Calculated properties

According to HSEsol, the ε-W<sub>2</sub>C (11-20) surface (10.4-Å-thick slab) has an electronic DOS in a window of about ±0.2 eV centered on the Fermi energy of 0.416 states/eV per atom.
According to r²SCAN, the (100) surface of CaIrB [C2/m] (3.5 Å film) has a γ<sub>surf</sub> of 1.73 J/m2.